* SrYSi4N7(11-20) surface (P63mc, hexagonal), outermost layer N (out of SiN2), subsurface SiN (out of SiN2) and SrYSi2N3: DFT-r2SCAN surface energy 1.8 J/m²
* Ba3Lu4O9 (R3, rhombohedral), Cl_O, site multiplicity 9, Wyckoff letter b, coordinates 0.11, 0.76, 0.47: DFT-HSE06 (remark: further charges may be stable) (+1/0) defect level above the top of the valence band 4.34 eV, (+1/0) defect level below the bottom of the conduction band 0.75 eV